First-principles data

| Compound | System | Method | Remark | Energy of the transition state less that on the clean surface, both relative to the gas [eV] |
|---|---|---|---|---|
| reaction Ru(PhEt)(chd)* + O* → Ru(cyclo[C(CHCH3)CHCHCHCHCH])(chd)* + OH* on Ru(0001) precovered with 5.0 O per nm² | 1.59 nm² cell, PhEt: ethylbenzene, chd: 1,3-cyclohexadiene | optB88-vdW//rev-vdW-DF2 | the same calculation in rev-vdW-DF2 missed its lab check on clean surfaces' barriers; the clean surface's cell may differ in width | 0.68 |
| BH3* → BH2* + H* on Mo(110) already carrying 2.9 × 10¹⁴ (CH3)3CN/cm² | slab cell with a surface area of 1.75 nm² | r2SCAN+rVV10//rev-vdW-DF2 | the same calculation in rev-vdW-DF2 missed its lab check on clean surfaces' barriers; the barrier may be too high, as the path starts above the reactants' lowest state; the clean surface's cell may differ in width | 0.16 |
| the reaction Rh(C2H4)2(Cp)* → Rh(cyclo[CCHCHCHCH])(C2H4)2* + H* on Rh(111) precovered with 10.2 O per nm² | 1.57 nm² cell | optB88-vdW//rev-vdW-DF2 | the same calculation in rev-vdW-DF2 missed its lab check on clean surfaces' barriers; it binds differently on the clean surface | 0.07 |
| reaction Ir(EtCp)(cod)* → Ir(cod)* + (EtCp)* on Ir(111) precovered with 1.2 (EtCp) per nm² | 1.61 nm² cell, cod: 1,5-cyclooctadiene | rev-vdW-DF2 | this method missed its lab check on clean surfaces' barriers; the barrier may be too high, as the path starts above the reactants' lowest state; the saddle is mainly another motion than the bond's breaking; it binds differently on the clean surface; the clean surface's value is doubtful | 0.40 |